First-principles data

HSE06 on r2SCAN geometries gives a Zn atom (bonded to 5 O; 3.69 Å from the defect) at an O vacancy holding two H (charge +2; as one H on metal and a hydroxyl; the missing O was bonded to 3 In and 1 Zn; nearest metals In at 2.0 Å, In at 2.3 Å, In at 2.4 Å, Zn at 2.4 Å and Zn at 3.0 Å) in glassy InGaZnO₄ (remark: such values missed their lab check; a learned potential made the glass) a ⁶⁷Zn quadrupolar coupling constant C_Q of 31.2 MHz.